DFT results

* rock-salt InN [Fm-3m], (001) surface, 11.8 Å film: PW91 (remark: doubtful: it includes the strain energy of another functional's geometry) surface energy per unit area 0.74 J/m²
* epsilon-InAu3(100) surface, 7.1-Å-thick slab: DFT (PBEsol) surface energy per unit area 0.84 J/m²